DFT results

Calculations on rhombohedral ordered Cs<sub>0.5</sub>K<sub>0.5</sub>InF<sub>3</sub> [No. 146] with DFT-HSE06 yield a mixing enthalpy with respect to R-3 KInF<sub>3</sub> and R-3 CsInF<sub>3</sub> of 8.051 meV atom⁻¹.